crystal	symmetry	case	functional	remark	result
the reaction TiBr4* + SiH3* → TiBr3* + SiH3Br* on Si-terminated C54-TiSi2(111)	-	-	harmonic transition-state theory on RPBE//rev-vdW-DF2	a pose with a barely broken bond is lower	log10 of the site-normalized backward rate constant in s⁻¹ at unit coverages, 300 °C 5.5
amorphous Ga-Zn oxide (Ga:Zn = 1:1)	-	O atom (neighbours Ga at 1.89 Å (which has 4 O), Zn at 1.96 Å (3 O), Zn at 1.99 Å (4 O), Zn at 2.31 Å (4 O); 3.2 Å from the defect) at an O vacancy (charge +1; the missing O was bonded to 2 Ga and 1 Zn; nearest metals Zn at 1.9 Å, Ga at 2.1 Å, Ga at 2.3 Å, Ga at 3.2 Å and Zn at 3.2 Å)	DFT (r2SCAN)	not checked against measurements; a learned potential made the glass; it may ionize in a larger cell; this form is never the stable one in HSE06	¹⁷O isotropic hfcc -66.7 MHz; ¹⁷O hyperfine principal value (smallest in magnitude) -61.0 MHz; intermediate-magnitude principal component of the oxygen-17 hyperfine interaction -61.1 MHz; largest-magnitude ¹⁷O A-tensor principal component -78.2 MHz
aqueous cleavage of the Ga-O bond of Ga(OH)2(H2O)-OSn(OH)3 (a cluster model of an oxide of In, Ga, Zn or Sn, such as IGZO or ITO) by acid hydrolysis with H3O⁺	-	microsolvated by 3 additional H2O, c(etchant) = 1 mol/L, bond hydrolysis	LC-ωPBE-D3(BJ)/SMD//B3LYP-D4	this method missed its lab check; the change with temperature is unreliable; the metal has fewer neighbors than in many solids, so may react far more easily than its film; the metal may hold too few waters; ωB97M-V's barriers on metals are below measured ones; forms with a further bridge, which can be much lower, were left out	log10 of the Eyring rate constant per bond (s⁻¹) at 80 °C and 1 M etchant 5.5; log10 of the Eyring rate constant per bond (s⁻¹) at 160 °C and 1 M etchant 6.6
BH₃ adsorbed at the bare (0001) face of α-Al₂O₃	-	not dissociated, surface concentration 0.73E14 cm-2	r2SCAN+rVV10	not checked against measurements; counts from the monomer, though the vapour can be largely dimers	adsorption energy (negative if bound) -1.96 eV
gaseous Co(dmp)2	-	dmp: 3-dimethylaminopropyl	r2SCAN-D4//PBE0-D3(BJ)	a ground state's spin is unsure	energy of the quartet relative to the doublet 24.9 kJ/mol
underdense amorphous InGaZnO₄ of density 5.24 g/cm³	-	O atom (bonded to 2 Ga and 2 Zn; 3.57 Å from the defect) at interstitial H (charge +1; as a hydroxyl; nearest metals Zn at 2.4 Å, Zn at 2.5 Å, In at 2.7 Å, Ga at 3.5 Å and In at 3.6 Å)	LAK on r2SCAN geometries	such values missed their lab check; a learned potential made the glass	C_Q (e²qQ/h) of ¹⁷O 1.93 MHz
adsorbate-free Mo(110)	-	C atom (in C3H9Si; bonded to 3 H and Si) of reacted SiMe3Cl (split into C3H9Si (on Mo) and Cl (on Mo)), surface coverage 0.89 nm⁻²	RPBE ΔSCF on r2SCAN+rVV10 geometries	not checked against measurements; other products may be lower	vacuum-referenced C 1s binding-energy shift (work function of the adsorbate-free surface added) vs. C bonded to 3 H and Si in gas-phase trimethylsilyl chloride -1.81 eV
gas-phase dissociative ionization e⁻ + Sn(acac) → Sn⁺ + acac + 2 e⁻	-	acac: acetylacetonato	ωB97M-V//ωB97X-D3(BJ)	not checked against measurements	0 K thermochemical limit for the reaction 10.58 eV
one Ag atom on suspended single-layer 1H-WS₂ containing one W vacancy	-	-	HSE06+rVV10 on r2SCAN+rVV10 geometries	the same calculation in r2SCAN+rVV10 missed its lab check	maximum binding energy over all sites, relative to the free atom (positive = bound) 3.54 eV; relative energy of the permeation transition state (reference: isolated atom) -3.53 eV; ΔE at the most stable site, relative to an adatom on the defect-free sheet -2.97 eV; energy relative to an adatom on the pristine sheet at the transition state for passing through -2.96 eV
organosilicate glass (SiCOH) with CH3/Si = 2/3 (Si₂₇C₁₈O₄₅H₅₄ model)	-	reaction Si-CH3 + NH3 → Si-NH2 + CH4 of one molecule with one Si-CH3 bond, 3 typical bonds, averaged	PBE0-D3(BJ) on r2SCAN+rVV10 geometries	the same calculation in r2SCAN+rVV10 missed its lab check on reaction energies; the glass is a bond-switching model	overall reaction energy from the separated molecule and glass to the reacted glass and gaseous by-product (negative if exothermic) -0.67 eV
gaseous TaCl4(OCH2CF3)⁻	-	doublet, anion of: tetrachloro(2,2,2-trifluoroethoxo)tantalum	ωB97X-D3(BJ)	-	minimum center–ligand bond length r(Ta–Cl) 2.346 angstrom; longest centre–ligand distance r_max(Ta–Cl) 2.434 angstrom; distance between the tantalum and oxygen atoms 1.900 angstrom; min ∠Cl-Ta-Cl 90 °; ∠(Cl–Ta–Cl)_max 178 °; smallest ∠(Cl–Ta–O) 87 °
amorphous SiO2 with 4.1 OH per nm²	-	reaction O-[C4H12NSi]* + MoF6 → O-MoF5* + [C4H12NSi]F at a full inhibitor layer of bis(dimethylamino)dimethylsilane (bound by SiMe2(NMe2)2 + H* → SiC4H12N* + C2H7N; 2.1 per nm²), less one molecule per cell,, 1.45 nm² cell, gas at 10 Pa	transition-state theory on rev-vdW-DF2//r2SCAN+rVV10	not checked against measurements; its electronic state is in doubt; one patch of a glass that a learned potential made; the reference layer relaxed to a lower form; the slab has a lower form; with estimated vibrations	log₁₀ of the net reaction rate per surface site (s⁻¹) at 250 °C, side reactions ignored -16.1; log₁₀ of the net reaction rate per surface site (s⁻¹) at 400 °C, side reactions ignored -12.4; log₁₀ of the net reaction rate per surface site (s⁻¹) at 550 °C, side reactions ignored -10.0
a-InGaZnO (In:Ga:Zn = 4:1:1)	-	In atom (bonded to 5 O; to 4 O without the defect; 2.75 Å from the defect) at interstitial H (charge +1; as a hydroxyl; nearest metals In at 2.7 Å, In at 2.8 Å, In at 2.9 Å, In at 3.0 Å and In at 3.1 Å)	LAK on r2SCAN geometries	such values missed their lab check, which had only other elements; a learned potential made the glass; includes a lasting rearrangement of the glass	QCC C_Q for In-115 162 MHz
(Mg, Ti)-codoped w-GaN with Mg on 25% and Ti on 25% of cation sites	-	fully relaxed, one Ga₂₄Mg₁₂Ti₁₂N₄₈ SQS, uniform switching through the layered hexagonal (P6_3/mmc) structure	r2SCAN+rVV10	not checked against measurements	polarization switching barrier 143.8 meV per formula unit; energy of the switched state referenced to the as-built state, dopants staying on the same sites 16.2 meV per formula unit; Ps along c (ΔP/2) 119.5 μC cm⁻²
wurtzite GaN with Mg on 16.7% of the cation sites and Ti on 16.7% of the cation sites	-	stress-free, one quasi-random Ga32Mg8Ti8N48 cell	DFT (r2SCAN)	not checked against measurements	stiffened longitudinal acoustic velocity along c 7.65 km s⁻¹
bare tetragonal W2N(001), of the β-Mo2N type	-	reaction SiMe3(NMe2) → C5H14NSi* + H* (by C-H scission, on the surface's metal atoms; SiMe3(NMe2) = (dimethylamino)trimethylsilane), slab cell with a surface area of 1.46 nm²	r2SCAN+rVV10	a structure isn't fully relaxed; the slab has a lower form	transition-state Bader charge of the reacting W atom 1.11 e; transition-state Bader charge of the reacting C atom -1.06 e; transition-state Bader charge of the reacting H atom -0.07 e
Si(111), with one CH3 on each top Si atom	-	recoil ejection of CH3 from the surface, 1.15 nm² cell, 0 K, initial velocity along the outward normal given to the whole CH₃ unit, which is anchored by 1 C-Si bond and whose C sits 0.40 Å below the top atom	RPBE on r2SCAN geometries	the same calculation in r2SCAN missed its lab check on differences between elements' cohesive energies	energy cost of removing a neutral CH₃ group with both fragment and surface held rigid 3.11 eV
baddeleyite-type hafnium oxide	-	v_O–Ti_Hf complex, charge -1, spin 1/2, on the O site with 3 Hf at a mean 2.08 Å, about C1 symmetry, nucleus: Hf with 6 O at 2.03 to 2.28 Å, 3.79 Å from the atom with the most spin	DD-PBE0 on HSE06 geometries	-	integrated spin magnetization in the atom's Voronoi volume -0.083 electrons
a-InGaZnO (In:Ga:Zn = 2:1:1)	-	In atom (bonded to 6 O; to 5 O without the defect; 3.69 Å from the defect) at interstitial H (charge +1; as a hydroxyl; nearest metals Zn at 2.4 Å, In at 2.6 Å, Zn at 2.6 Å, Ga at 2.7 Å and In at 2.8 Å)	HSE06 on r2SCAN geometries	such values missed their lab check, which had only other elements; a learned potential made the glass; includes a lasting rearrangement of the glass	QCC C_Q for In-115 226 MHz
short-circuited Pt(001)/PbTiO₃(001)/Pt(001) capacitor with a tetragonal P4mm film	-	17 cation planes thick, ending in PbO, fcc Pt strained to fit the film, single domain, with Ba in place of all the outermost cations at its top interface, polarized away from the top interface	r2SCAN+rVV10	not checked against measurements; an interface reacted	ratio of the out-of-plane polarization in the middle of the film to that of the bulk 93 %
freestanding (1̄11)-oriented monoclinic ZrO₂ (P21/c) thin film with a thickness of 5 cation layers	-	+1.5% equibiaxial strain, adsorbate-free	r2SCAN+rVV10	not checked against measurements; the k-mesh can miss a band edge	electron affinity E_vac − EC (bulk EC, avg. of both faces) 2.90 eV
wurtzite gallium nitride	-	point defect v_N, lowest formation energy configuration for each q	hybrid DFT (HSE06)	a charge isn't stable at this strain; not checked against measurements	thermodynamic transition level ε(+1/0) relative to the valence band maximum at a hydrostatic volumetric strain of +1.5% 3.154 eV; (+1/0) charge transition level above the VBM at +2% biaxial strain in the (001) plane 3.094 eV
atomic H on the Al-terminated RuAl(100) surface	-	1.4 H atoms/nm², most stable site	rev-vdW-DF2	-	Δr_max (host atoms) 0.29 angstrom; lattice distortion energy of the host 0.25 eV
bixbyite In2O3	Ia-3	vacancy of In, charge +2, spin 3/2, on the In site with 6 O at a mean 2.19 Å, about C2 symmetry, nucleus: In with 5 O at 2.10 to 2.19 Å, 4.57 Å from the atom with the most spin, mean of 2 alike	PBEsol on HSE06 geometries	a lower, rearranged state exists; the state is in doubt; the ground state is unsure; not a gapped ground state in this method; the isotropic part lacks core polarization	indium-115 isotropic HFC constant -12.4 MHz; ¹¹⁵In dipolar hyperfine coupling T (A∥ = A_iso + 2T) 0.43 MHz
a-InGaZnO (In:Ga:Zn = 1:3:6)	-	O atom (neighbours Ga at 1.92 Å (which has 4 O), Zn at 1.99 Å (4 O), Zn at 2.01 Å (4 O), Zn at 2.07 Å (4 O); 2.55 Å from the defect) at an O vacancy (charge +2; the missing O was bonded to 4 Zn; nearest metals Zn at 2.2 Å, Zn at 2.3 Å, Zn at 2.5 Å, Zn at 2.6 Å and Zn at 2.7 Å)	LAK ΔSCF on r2SCAN geometries	not checked against measurements; a learned potential made the glass; without the cell's charged background, about 0.2 eV higher per unit of positive charge	O 1s chemical shift in binding energy, referenced to the average of all O sites in the defect-free film 0.63 eV
gas-phase dissociative ionization e⁻ + AlCl2(OEt) → AlCl(OEt)⁺ + Cl + 2 e⁻	-	-	r2SCAN-D4//ωB97X-D3(BJ)	not checked against measurements	0 K thermochemical limit for the reaction 12.19 eV
W (tungsten)	Pm3̄n, No. 223	Co diffusion by exchange with a vacancy, replacing tungsten, with a tungsten-site vacancy as its partner	PBEsol on r2SCAN geometries	-	local magnetic moment on Co in the transition state 0.0 μ_B
gas-phase reaction Hf(CH3)2Cp2 + Si(OH)2(OSiH3)2 → Hf(OSi(OH)(OSiH3)2)(CH3)Cp2 + CH4	-	second reactant: a molecular model of a geminal silanol; surface modeled: silica	ωB97M-V//ωB97X-D3(BJ)	-	transmission coefficient κ (Eckart tunneling, highest TS, 100 °C) 1.1; transmission coefficient κ (Eckart tunneling, highest TS, 200 °C) 1.1; transmission coefficient κ (Eckart tunneling, highest TS, 300 °C) 1; transmission coefficient κ (Eckart tunneling, highest TS, 400 °C) 1
Al/Ni-terminated NiAl(110) with one Ni atom 2.1 Å below the surface replaced by W	-	-	BEEF-vdW on rescaled rev-vdW-DF2 geometries	the same calculation in rev-vdW-DF2 missed its lab check on pure metals	E_sub (W from W(s), Ni to FM Ni(s)) 2.61 eV; E_seg (vs. equivalent site 4.2 Å deep, negative when this site is preferred) 0.23 eV
N vacancy with added 2 F near the interface of Al2O3 on GaN(0001)	-	1.5 Å into the GaN from its (0001) gallium-face interface with Al₂O₃ (interface 1)	HISS	one site in one model; shallow levels aren't counted	equilibrium defect charge state across the full band gap of GaN 1 e
amorphous Ga-Zn-O with Ga:Zn = 5:1	-	Ga atom (bonded to 4 O; 3.42 Å from the defect) at an O vacancy holding two H (charge +2; as one H on metal and a hydroxyl; the missing O was bonded to 3 Ga; nearest metals Ga at 1.8 Å, Ga at 1.9 Å, Ga at 2.2 Å, Ga at 3.4 Å and Ga at 3.7 Å)	DFT (r2SCAN)	not checked against measurements; a learned potential made the glass; without the cell's charged background, about 0.2 eV higher per unit of positive charge; with the core hole its sign may differ	Ga 1s binding energy shift in the initial-state approximation, relative to the Ga mean in the pristine film 0.45 eV; initial-state Ga 1s core-level binding energy shift relative to the same atom in the defect-free structure 0.17 eV
polar orthorhombic (Pca21) Hf0.5Zr0.5O2 with Sc on 6.25% of the cation sites, compensating vacancies on 1.56% of the O sites and uncompensated vacancies on 1.56% of the O sites	-	stress-free, one quasi-random Hf15Zr15Sc2O62 cell, uniform polarization reversal with oxygen crossing the cation planes, through Pbcm	r2SCAN+rVV10	-	mean distance moved by the anions relative to the cations 0.710 angstrom; effective anion charge averaged over the switching path -2.02 e